Simulation summary

DFT-PBEsol predicts that Cs2N3Br [P4/mbm, #127] has a VRH shear modulus G of 8.87 GPa, a VRH Young's modulus of 22.53 GPa, a C11 of 28.20 GPa, a C12 of 11.98 GPa and a C13 of 9.64 GPa.
PET-OMat-S (machine-learned potential) gives WMoTiC3 [P-6, #174] a VRH shear modulus G of 165.6 GPa, a VRH Young's modulus of 419.3 GPa, a C11 of 502.7 GPa, a C12 of 162.1 GPa, a C13 of 173.3 GPa and a C33 of 694.9 GPa.
PET-OMat-S (machine-learned potential) gives Mg2Sc2Ag3Zn [P-4m2, #115] a VRH shear modulus G of 27.93 GPa, a VRH Young's modulus of 74.06 GPa, a C11 of 119.7 GPa, a C12 of 30.62 GPa, a C13 of 61.58 GPa and a C33 of 90.52 GPa.
MACE-MPA-0 (machine-learned potential) gives Fe6SiGe2 [P-62m] a VRH shear modulus G of 48.83 GPa, a VRH Young's modulus of 133.0 GPa, a C11 of 232.7 GPa, a C12 of 129.8 GPa, a C13 of 143.0 GPa and a C33 of 171.1 GPa.
PET-OMat-S (machine-learned potential) gives MgGeTe2 [R-3m] a VRH shear modulus G of 26.69 GPa, a VRH Young's modulus of 67.25 GPa, a C11 of 82.73 GPa, a C12 of 25.17 GPa, a C13 of 32.20 GPa and a C33 of 75.47 GPa.
PET-OMat-S (machine-learned potential) predicts that CuGa3As2Te2 [P-4m2, #115] has a VRH shear modulus G of 29.78 GPa, a VRH Young's modulus of 75.15 GPa, a C11 of 93.39 GPa, a C12 of 25.75 GPa, a C13 of 38.87 GPa and a C33 of 79.07 GPa.
PET-MAD-S 1.6 (machine-learned potential) predicts that Mg3Zn3S2Te2Se2 [Cm, #8] has a VRH shear modulus G of 21.62 GPa, a VRH Young's modulus of 56.76 GPa, a Γ-point frequency of the computational cell's topmost phonon branch of 362.0 cm⁻¹, a ΔE_mix vs. Cm Mg3Zn3S2Te4 and Cm Mg3Zn3S2Se4 of 26.46 meV atom⁻¹, a ν_VRH of 0.312 and a polycrystalline longitudinal sound velocity of 4.407 km/s.
PET-OMat-S (machine-learned potential) gives TiIrCoGe [I-4m2, #119] a VRH shear modulus G of 66.55 GPa, a VRH Young's modulus of 180.5 GPa, a C11 of 248.1 GPa, a C12 of 207.3 GPa, a C13 of 157.0 GPa and a C33 of 344.8 GPa.
DFT-PBEsol predicts that ScAlF6 [Fm-3m] has a VRH shear modulus G of 55.13 GPa, a VRH Young's modulus of 141.9 GPa, a C11 of 279.3 GPa, a C12 of 26.84 GPa and a C44 of 29.25 GPa.
PET-OMAD-S (machine-learned potential) gives Sr2Zn4InGaGe2 [Amm2, #38] a VRH shear modulus G of 31.70 GPa, a VRH Young's modulus of 79.93 GPa, a ν_VRH of 0.261, a polycrystalline longitudinal sound velocity of 3.974 km/s, a transverse wave speed cT in a polycrystalline solid of 2.261 km/s and a Debye temperature derived from elastic moduli of 273.3 K.
PBE0+SOC predicts that Y4ScAlN6 [C2/m, #12] has a VRH shear modulus G of 115.5 GPa, a VRH Young's modulus of 286.1 GPa, a Γ-point frequency of the computational cell's topmost phonon branch of 630.5 cm⁻¹, a ν_VRH of 0.239, a polycrystalline longitudinal sound velocity of 7.885 km/s and a transverse wave speed cT in a polycrystalline solid of 4.620 km/s.
MACE-MPA-0 (machine-learned potential) gives LiLa2AuO2Se2 [P-4m2] a VRH shear modulus G of 20.38 GPa, a VRH Young's modulus of 55.61 GPa, a C11 of 134.5 GPa, a C12 of 46.70 GPa, a C13 of 48.13 GPa and a C33 of 79.50 GPa.
rev-vdW-DF2 predicts that SrTl2O2 [R-3m, #166] has a VRH shear modulus G of 19.30 GPa, a VRH Young's modulus of 49.12 GPa, a C11 of 84.88 GPa, a C12 of 34.31 GPa and a C13 of 19.41 GPa.
DFT-PBEsol predicts that Sc4YAl3N8 [R3m] has a VRH shear modulus G of 146.4 GPa, a VRH Young's modulus of 358.6 GPa, a C11 of 419.8 GPa, a C12 of 128.2 GPa and a C13 of 95.61 GPa.
PET-OMat-S (machine-learned potential) gives Mo2IrNi [Pmm2, #25] a VRH shear modulus G of 83.71 GPa, a VRH Young's modulus of 226.4 GPa, a ν_VRH of 0.353, a polycrystalline longitudinal sound velocity of 5.320 km/s, a transverse wave speed cT in a polycrystalline solid of 2.538 km/s and a Debye temperature derived from elastic moduli of 351.4 K.
SevenNet-0 (machine-learned potential) predicts that Ni5In [P-62m, #189] has a VRH shear modulus G of 50.52 GPa, a VRH Young's modulus of 136.4 GPa, a C11 of 193.4 GPa, a C12 of 111.6 GPa, a C13 of 123.7 GPa and a C33 of 287.2 GPa.
PET-OMAD-S (machine-learned potential) predicts that Sn2CGe [R3m, #160] has a VRH shear modulus G of 27.74 GPa, a VRH Young's modulus of 73.99 GPa, a C11 of 108.5 GPa, a C12 of 48.95 GPa, a C13 of 52.43 GPa and a C33 of 150.8 GPa.
MACE-MPA-0 (machine-learned potential) gives LaYMn2Fe2P4 [C222, #21] a VRH shear modulus G of 68.11 GPa, a VRH Young's modulus of 173.7 GPa, a ν_VRH of 0.275, a polycrystalline longitudinal sound velocity of 5.850 km/s, a transverse wave speed cT in a polycrystalline solid of 3.258 km/s and a Debye temperature derived from elastic moduli of 439.6 K.
MACE-MPA-0 (machine-learned potential) predicts that GaAl3N2P2 [P3m1] has a VRH shear modulus G of 43.26 GPa, a VRH Young's modulus of 113.3 GPa, a C11 of 146.4 GPa, a C12 of 65.73 GPa, a C13 of 66.80 GPa and a C33 of 209.9 GPa.
PET-OMat-S+D3(BJ) (machine-learned potential) gives MgZnCdSSe2 [Cc, #9] a VRH shear modulus G of 18.49 GPa, a VRH Young's modulus of 50.01 GPa, a Γ-point frequency of the computational cell's topmost phonon branch of 354.1 cm⁻¹, a ΔE_mix vs. Cmc21 MgCd2SSe2 and Cmc21 MgZn2SSe2 of 0.343 meV atom⁻¹, a ν_VRH of 0.352 and a polycrystalline longitudinal sound velocity of 4.269 km/s.
MACE-MPA-0 (machine-learned potential) gives Ga4B2PSb5 [P3m1] a VRH shear modulus G of 27.99 GPa, a VRH Young's modulus of 72.88 GPa, a C11 of 96.41 GPa, a C12 of 38.39 GPa, a C13 of 39.75 GPa and a C33 of 127.5 GPa.
PET-OMAD-S (machine-learned potential) gives In2AlGaTe4 [P1, #1] a VRH shear modulus G of 11.86 GPa, a VRH Young's modulus of 29.92 GPa, a ν_VRH of 0.262, a polycrystalline longitudinal sound velocity of 2.499 km/s, a transverse wave speed cT in a polycrystalline solid of 1.420 km/s and a Debye temperature derived from elastic moduli of 152.1 K.
DFT-r2SCAN predicts that In2SbBi [P-4m2, #115] has a VRH shear modulus G of 19.33 GPa, a VRH Young's modulus of 49.88 GPa, a C11 of 69.44 GPa, a C12 of 18.44 GPa, a C13 of 30.98 GPa and a C33 of 56.91 GPa.
PET-OMAD-S (machine-learned potential) gives Hg4SnGe3S4 [P3m1, #156] (remark: doubtful: it relaxed to a cell whose proportions differ from the given one's by over 8%) a VRH shear modulus G of 8.78 GPa, a VRH Young's modulus of 23.95 GPa, a C11 of 56.12 GPa, a C12 of 23.23 GPa, a C13 of 25.64 GPa and a C33 of 26.84 GPa.